Computed values

| Formula | Space group | Functional | Result |
|---|---|---|---|
| triclinic GaCu2SrF8 | P-1 | r²SCAN+U | plasma frequency 0.71 eV; rms Fermi velocity 0.73 ×10⁵ m/s; resistivity times mean free path 74.9 ×10⁻¹⁶ Ω m²; lowest plasma frequency 0.24 eV; highest plasma frequency 0.95 eV; resistivity times mean free path along best axis 45.2 ×10⁻¹⁶ Ω m² |
| hexagonal ZnAuTi | P-62m | DFT (r2SCAN) | nearest neighbours (Au–Zn) 2.64 Å; nearest neighbours (Ti–Au) 2.78 Å |